Simulation summary

Calculations on the splitting of surface-bound SiHN(C(CH₃)(NCH₃))(CH₃) into surface-bound SiN(C(CH₃)(NCH₃))(CH₃) and one hydrogen adatom on the (101̄5) face of ruthenium with rev-vdW-DF2 yield a transition-state Si–H bond length for the bond being broken of 2.12 Å, an imaginary frequency of the transition state (magnitude, rigid slab) of 401 cm-1, a q_ads(TS), net Bader charge of -0.19 e and a ZPE correction to the forward barrier of -0.04 eV.
With rev-vdW-DF2, we obtain for the reaction SiH2* → SiH* + H* on Si-terminated MnP-type RhSi(011) (axes b < a < c) (remark: the saddle has no imaginary mode on a rigid slab) a transition-state Si–H bond length for the bond being broken of 1.71 Å, a q_ads(TS), net Bader charge of 0.26 e and a ZPE correction to the forward barrier of -0.06 eV.
With rev-vdW-DF2, we obtain for loss of one H atom from adsorbed SiHCl₃ to the surface, forming SiCl₃* and H*, on Si-terminated NbSi₂(101̄2) (remark: the saddle is mainly another motion than the bond's breaking) a transition-state Si–H bond length for the bond being broken of 1.55 Å, an imaginary frequency of the transition state (magnitude, rigid slab) of 85 cm-1, a q_ads(TS), net Bader charge of -0.19 e and a ZPE correction to the forward barrier of -0.04 eV.
With rev-vdW-DF2, we obtain for SiH₂I(ads) → SiHI(ads) + H(ads) on NiSi(010) (Ni/Si termination, b < a < c) (remark: the barrier may be too low, as DFT didn't follow the whole path) a transition-state Si–H bond length for the bond being broken of 2.13 Å, an imaginary frequency of the transition state (magnitude, rigid slab) of 550 cm-1, a q_ads(TS), net Bader charge of -0.12 e and a ZPE correction to the forward barrier of -0.08 eV.